Ti3Ni4 (R-3), Ta substituting for Ni (14-fold site), 1 in 16 by HISS => average DOS within approximately ±0.4 eV of the Fermi level 0.622 states/eV per atom
FeLiN (Pmn21), (100) slab, 5.7 Å thin film by N12 => calculated band gap 0.00 eV
Cd5S2Se3 (C2), (100) slab, 4.7 Å thin film by HSE06 hybrid DFT => calculated band gap 2.38 eV
ZrBaN2 (I-42d) by SevenNet-l3i5 (machine-learned potential) (remark: doubtful: it relaxed to a cell whose proportions differ from the given one's by over 8%) => formation energy -1.20 eV/atom